Simulation summary

* Si2ON2 [Cmc21], Sr on Si's site: DD-RSH-CAM (remark: this charge state isn't settled) shortest Sr–O bond length, q = +4 2.40 Å, off-center displacement of Sr (charge state +4) 2.75 Å, shortest Sr–O bond length, q = +3 2.22 Å, off-center displacement of Sr (charge state +3) 2.68 Å, shortest Sr–O bond length, q = +2 2.24 Å, off-center displacement of Sr (charge state +2) 2.49 Å
* amorphous In$_{2}$O$_{3}$ containing an H_i defect, 180-atom sample no. 4, Fermi level at the conduction band minimum, against ½H2: HISS (remark: a learned potential made the glass; not checked against measurements; includes a lasting rearrangement of the glass) minimum E$_{form}$ over sites (q = -1, hydroxyl next to 2 trapped electrons) -0.38 eV
* loss of one H atom from adsorbed NH$_{2}$N to the Ru(10$\bar{1}$1) surface, leaving NHN* and H*: rev-vdW-DF2 (remark: not checked against measurements) energy change of the surface reaction, each species adsorbed on its own -0.73 eV
* Al-doped ZnO (P63mc, 2.78% of Zn sites substituted, 1.2×10²¹ cm⁻³), periodic array of neutral dopants, at the undoped r2SCAN lattice, no spin-orbit coupling: TASK on r2SCAN geometries (remark: the same calculation in HSE06 missed its lab check) optical band gap widening of the undoped host with the same number of electrons in the rigid-band model 1.281 eV, optical effective mass for the same electron doping modeled by a rigid Fermi-level shift in the undoped host 0.460 m0, unscreened plasma energy of the undoped host in the rigid-band approximation at the same electron concentration 1.88 eV
* aqueous conversion of [Fe(C2H5O7P2)(OH)(H2O)3]⁻ (octahedral, sextet, ligand bound by 2 phosphoryl O, protonated at alcohol O and phosphoryl O) to [Fe(C2H6O7P2)(OH)2(H2O)2]⁻ (octahedral, sextet, ligand bound by 2 phosphoryl O, protonated at alcohol O and phosphoryl O ×2), balanced by liquid water; ligand, in any protonation state: 1-hydroxyethane-1,1-diphosphonate: PBE0-D3(BJ)/SMD//B3LYP-D4 with no outer waters (remark: not checked against measurements) standard free energy change ΔG° at 25 °C 22.6 kJ mol⁻¹
* ZrO$_{2}$:(Sc,F) in the polar Pca2₁ phase, 3.12% cation-site Sc and 1.56% anion-site F, stress-free, one quasi-random Zr31ScO63F cell, uniform polarization reversal with oxygen crossing the cation planes, through Pbcm: HSE06 on r2SCAN+rVV10 geometries (remark: not checked against measurements) ferroelectric switching barrier 159.0 meV per formula unit
* second intermediate for Si-N bond breaking in Si3N4 wet etching by aqueous H$_{3}$PO$_{4}$ (cluster model Si(OH)$_{3}$-NHSiF$_{3}$), 3 further explicit waters, etchant at 1 mol/L, associative path; at this point: adduct: B3LYP-D4/C-PCM r(Si–N_leaving) 1.737 Å
* pseudomorphic Ru on bare cubic TaN(100): r2SCAN+rVV10 (remark: this method missed its lab check on wetting; depends on the slab's thickness, as the crystal is unstable; includes a change of the substrate itself; a soft, vacancy-free slab, unlike the real crystal; the slab's layers can slide, which moves energies by 0.2 eV) incremental formation energy per atom of layer 1 vs. unstrained bulk metal (negative values indicate wetting) 0.78 eV, first-monolayer wetting energy per unit area relative to the bulk metal (negative = wetting) 1.29 J m⁻², energy released per atom on forming the first monolayer from free gas-phase atoms (positive if exothermic) 5.89 eV
* gaseous WO2(NMe2), name: (dimethylamido)dioxotungsten: ωB97M-V//ωB97X-D3(BJ) (remark: not checked against measurements) vertical ionization potential 8.80 eV, adiabatic ionisation potential (AIP) 8.24 eV, EA (vertical) 1.65 eV, adiabatic electron affinity (AEA) 1.80 eV, VDE of the anion 1.89 eV
* amorphous MoO$_{3}$ with 4.1 OH/nm² (model of the native oxide on Mo), reaction hexyne → C6H9* + H* (by C-H scission; hexyne = 3-hexyne), 1.46 nm² cell: optB88-vdW//r2SCAN+rVV10 (remark: not checked against measurements; one patch of a glass that a learned potential made) final-state energy with products adsorbed, relative to reactants at infinite separation -0.80 eV
* amorphous multicomponent oxide with In, Ga and Zn cations in a mole ratio of 5:1:6, In atom (bonded to 6 O; 3.93 Å from the defect) at an O vacancy holding two H (charge 0; as two H on metals; the missing O was bonded to 2 In and 1 Ga; nearest metals Ga at 1.8 Å, In at 2.1 Å, Zn at 3.0 Å, In at 3.2 Å and Zn at 3.4 Å): r2SCAN meta-GGA (remark: not checked against measurements; a learned potential made the glass; includes a lasting rearrangement of the glass; with the core hole its sign may differ) initial-state contribution to the In 1s binding energy shift from the average over In atoms in the defect-free film -0.22 eV, In 1s binding energy shift in the initial-state approximation, relative to the same atom without the defect 0.00 eV
* monoclinic ordered Hf$_{0.5}$Zr$_{0.5}$O$_{2}$ [Pc, monoclinic], interstitial H neighboring F on the O site, polar orthorhombic phase, Hf and Zr in alternate (001) planes, charge -2, at a 3-fold site of O, C1 symmetry, local vibrational mode: the highest of 3: HSE06 at r2SCAN's lattice harmonic frequency calculated in the 96-atom host supercell with one k-point 1713 cm-1
* cubic BAs [F$\bar{4}$3m, cubic], vacant B lattice site, charge -3, no free-carrier scattering, 1e20 defects/cm³, 300 K, relaxation-time approximation: PBEsol (partly with r2SCAN force constants) + T-matrix and Boltzmann transport (remark: the same calculation in r2SCAN missed its lab check on dopants that give free carriers; from a small supercell, whose images affect the defect strongly; a lower structure may have been missed; this charge state may not be the stable one) cut-off frequency below which phonon modes account for 50% of the lattice heat conduction 1.7 THz, phonon mean free path at 50% cumulative thermal conductivity 750 nm
* amorphous Hf2Si2O5N2, reaction Si-N + H2O → Si-OH + H-N of one molecule with one Si-N bond, at one 1.69 Å bond picked for a low transition state, with the attacked Si bonded to 3 O and 1 N, and the leaving N to 1 Si and 3 Hf at angles of 95°, 97° and 138° to the bond: PBE0-D3(BJ) on r2SCAN+rVV10 geometries (remark: barely checked against measurements; a learned potential made the glass; other bonds change too; probably about 0.2 eV too low, to judge by coupled cluster on molecules; the search is unsure in glasses with a metal; the attacked bond doesn't fully break) barrier height ΔE‡ relative to the infinitely separated molecule and glass 0.19 eV
* one F atom replacing one O atom in amorphous In-Ga-Zn oxide (In:Ga:Zn atomic ratio 1:2:1), at an O site originally bonded to Zn at 1.87 Å, Zn at 1.91 Å, In at 1.99 Å, Fermi level at the conduction band minimum, against ½F2 and ½O2: HSE06 (relaxed in HSE06) (remark: a learned potential made the glass; not checked against measurements; one site in one model; the ion has left its site, so it's more like an interstitial near a neutral vacancy; includes a lasting rearrangement of the glass) E$_{f}$ (q = -1) -0.23 eV
* hexagonal TiOsP [P$\bar{6}$2m, hexagonal], r2SCAN structure: HSE06 hybrid DFT average carrier speed at the Fermi level 3.06 ×10⁵ m/s
* fluorinated anatase TiO2(101), with 10.3 F per nm², reaction Ti(CH3)2* + 2 F* → Ti vacancy + TiF2(CH3)2(g) at a top Ti atom (originally bonded to 4 O and 2 F), 1.16 nm² cell: RPBE//r2SCAN+rVV10 (remark: not checked against measurements; a state may be metastable) E$_{des}$(etch product) 0.59 eV
* Zn_Co in CoAl(110) (Al/Co-terminated, site depth 0.2 Å): BEEF-vdW on rescaled rev-vdW-DF2 geometries (remark: the same calculation in rev-vdW-DF2 missed its lab check on pure metals) formation energy of substitutional Zn on the Co site, referenced to solid Zn and ferromagnetic solid Co -0.07 eV, segregation energy E$_{seg}$ with respect to the same type of site at a depth of 4.1 Å (negative if this site is favoured) -1.81 eV
* amorphous In-Ga-Zn oxide (In:Ga:Zn = 1:1:2), O atom (neighbours Zn at 1.92 Å (which has 4 O), Zn at 1.97 Å (4 O), Zn at 2.01 Å (4 O), In at 2.29 Å (6 O)), defect-free, quenched sample 6: r2SCAN ΔSCF (remark: not checked against measurements; a learned potential made the glass) core-electron binding energy shift ΔCEBE of O 1s from the O mean in the defect-free film -0.12 eV
* hydroxylated (101) face of α-cristobalite SiO$_{2}$ with 4.9 OH nm⁻² present as single silanols, band of the torsion of CH3 bonded to N (3 modes per cell) at the reacting site after the step O-H* + HfCp(NMe2)3 → O-Hf(C5H5)(NMe2)2* + HNMe2, 1.6 nm² cell: DFT (PBEsol) (remark: such values missed their lab check in r2SCAN+rVV10; the product may have lower forms; less sure, as it couples to atoms that were held) intensity-weighted ⟨ν̃_harm⟩ 308 cm-1
* monoclinic Ga$_{2}$O$_{3}$, Ga vacancy neighboring F on the O site, charge 0, spin 1, on the Ga site with 4 O at a mean 1.84 Å and the O site with 3 Ga at a mean 1.91 Å, about C1 symmetry, nucleus: Ga with 4 O at 1.83 to 1.86 Å, 6.23 Å from the atom with the most spin: HSE06 hybrid DFT (remark: the isotropic part lacks core polarization) isotropic hf interaction constant a of ⁶⁹Ga -26.5 MHz, ⁶⁹Ga anisotropic hyperfine parameter b (A∥ = a + 2b) 0.59 MHz
* amorphous InGaZnO4, In atom (neighbours O at 2.01, 2.11, 2.16 and 2.30 Å; H at 1.75 Å; nearest metal Ga at 3.01 Å; 1.75 Å from the defect) at an O vacancy holding one H (charge -1; as H on metal; the missing O was bonded to 3 In and 1 Zn; nearest metals Zn at 1.6 Å, In at 2.0 Å, In at 2.3 Å, In at 2.5 Å and Ga at 3.6 Å): r2SCAN meta-GGA (remark: such values missed their lab check, which had only other elements; a learned potential made the glass; metals trap two of the electrons, and in HSE06 such forms are almost never as stable as charge +1) ¹¹⁵In quadrupolar coupling constant C_Q -279 MHz, η (EFG) 0.42
* the reaction Mo(NH3)Cl5* → Mo(NH3)Cl4* + Cl* on Mo/N-terminated β-Mo2N(001): rev-vdW-DF2 (remark: this method puts whole depositions too far uphill) energy change of the surface reaction, each species adsorbed on its own -2.77 eV
* gaseous NbMe2⁺, triplet, cation of: dimethylniobium: ωB97M-V//ωB97X-D3(BJ) (remark: the singlet is spin-contaminated, so the true gap is probably about twice this) E(singlet) − E(triplet) 0.26 eV